* Si(100)-(2×1), with one Br on each dimer atom, surface Br atom (bonded to Ga of the adsorbate; 2.7 Å above the adsorbate-free surface's top heavy atom) beside reacted GaMe3 (split into C2H6BrGa (with Br from the slab, with no bond to the surface) and CH3 (on Si)), coverage 0.85 per nm²: r2SCAN ΔSCF on r2SCAN+rVV10 geometries (remark: its lab check passed, but had no case like this; other products may be lower) Br 3d5/2 binding energy (referenced to the vacuum level of the adsorbate-free surface, calibrated to one measured line) 74.02 eV